First-principles data

At the DFT-LDA level, Sr-doped monoclinic HfO₂ (P21/c) with Sr on 3.12% of cation sites and charge-compensating vacancies on 1.56% of O sites (epitaxially strained to the (001) plane of the polar phase at -1% biaxial strain, in its own lowest-energy orientation, single Hf₃₁SrO₆₃ SQS) (remark: not checked against measurements) shows a shortest pseudocubic lattice parameter of 4.932 Å, a b_pc (a_pc ≤ b_pc ≤ c_pc) of 5.141 Å and a maximum pseudocubic lattice parameter of 5.260 Å.
According to r2SCAN meta-GGA, Al-terminated θ-CuAl2(100) with 7.8 O atoms per nm², deposited at random and annealed (mean of 2 samples, cut with its top layer 1.09 Å above the next (Al) layer, 115 Å² surface cell) (remark: not checked against measurements; the bare face reconstructs in this cell) has a share of surface-reflected electrons that conserve k∥ of 0.42 and a probability of electron reflection into another band of 0.48.
At the r2SCAN meta-GGA level, an O atom (bonded to 2 In and 2 Ga; 3.02 Å from the defect) at an O vacancy holding one H (charge +1; as H on metal; the missing O was bonded to 4 Ga; nearest metals Ga at 1.8 Å, Ga at 2.0 Å, Ga at 2.2 Å, Ga at 2.2 Å and Ga at 3.3 Å) in amorphous In-Ga mixed oxide with a molar In-to-Ga ratio of 1:2 (remark: not checked against measurements; a learned potential made the glass; without the cell's charged background, about 0.2 eV higher per unit of positive charge; with the core hole its sign may differ) shows an initial-state chemical shift of the O 1s binding energy from its mean in the defect-free film of -0.04 eV and an O 1s binding energy shift in the initial-state approximation, relative to the same atom without the defect of 0.08 eV.
At the scalar-relativistic r²SCAN level, an isolated Ti⁰–Re⁰ atom pair (lowest unrestricted SCF solution located) shows a spin-squared expectation value ⟨S²⟩ at 0.7 Å of 0.75, a spin-squared expectation value ⟨S²⟩ at 0.8 Å of 0.75, a spin-squared expectation value ⟨S²⟩ at 0.9 Å of 0.75, a spin-squared expectation value ⟨S²⟩ at 1 Å of 0.75, a spin-squared expectation value ⟨S²⟩ at 1.1 Å of 0.75 and a spin-squared expectation value ⟨S²⟩ at 1.2 Å of 0.75.
According to transition-state theory on optB88-vdW//r²SCAN+rVV10, the reaction Ru(dmbd)(CO)3 → Ru(dmbd)(CO)2* + CO* (Ru(dmbd)(CO)3 = tricarbonyl(2,3-dimethylbutadiene)ruthenium) at a full inhibitor layer of butylphosphonic acid (bound by BuPO3H2 → PC4H10O3* + ½ H2; 5.4 per nm²) on pristine Cu(111) (supercell area 1.48 nm², p_gas = 10 Pa) (remark: not checked against measurements; a surface atom is drawn up, over an unknown barrier; from a constrained structure, not a true saddle; the inhibitors move aside, over an unknown barrier; with estimated vibrations) has a log k (base 10, k in s⁻¹) for the surface reaction from the adsorbed state at 250 °C of -24.1.
According to B3LYP-D4/C-PCM, the TS3 structure on the aqueous-phase pathway for Si–O scission of Si(OSiH₃)₂(OH)-OH (a molecular model of SiO₂) by the HF₂⁻ anion (3 further explicit waters, etchant at 1 mol/L, associative path; at this point: Si-O breaks) has an interatomic distance r(Si-O) for the bond to the departing group of 2.176 Å and an unsigned wavenumber of the imaginary mode of 85 1/cm.
At the RPBE//r²SCAN+rVV10 level, H2 adsorbed on a full inhibitor layer of 1,3-dimethylimidazol-2-ylidene (bound by IMe → C5H7N2* + ½ H2; 2.6 per nm²) on pristine Mo(110) (slab cell with a surface area of 1.54 nm²) (remark: r2SCAN+rVV10 missed its lab check on layers' densities and losses) shows an adsorption energy of the intact molecule, negative when bound of 0.03 eV.
At the PBEsol on r²SCAN geometries level, an Na atom dissolved interstitially in amorphous Ta₂O₅ (E_F = E_CBM − E_g/2) (remark: not checked against measurements; a learned potential made the glass) shows a stable charge state q of 1 e.